Calculated properties

HSEsol gives Lu in P63/mmc a spin moment of Lu of 0.34 μB.
rev-vdW-DF2 gives LuCo3 in R-3m a spin moment of Lu of 0.15 μB and a spin moment of Co of 1.48 μB.